First-principles data

Formula  Space group  Case  Functional  Result
PtMg2  Fm-3m  keeping the PtIn2 lattice  GGA-PBE  average nearest-neighbor distance ⟨dNN⟩ 2.806 Å; ⟨d⟩ from the Mg site to its 4 NNs 2.806 Å
magnesium tin nitride (MgSnN2)  P3m1  -  GGA-PBE  atomic volume 14.4 Å³ per atom